Formula  Symmetry  System  Functional  Remark  Result  experiment
SnO2  P3121  -  DFT (r2SCAN)  doubtful: it includes the strain energy of another functional's geometry  formation energy -1.5 eV/atom  SnO2 (tetragonal, P42/mnm): formation enthalpy = -580.7 kJ/mol (298 K)
molybdomenite (lead selenite)  -  two-dimensional crystal, 1 layer  rev-vdW-DF2  -  computed smallest direct gap 3.714 eV  bulk PbSeO3 (P21/m): band gap = 3.17 eV
InGaAlAs3  Pm  -  DFT (r2SCAN)  -  formation energy -0.5 eV/atom  -
(110)-oriented PbSn4SeTe4 surface  I4mm  12.8 Å film  DFT-PBE  -  electron affinity 3.7 eV  -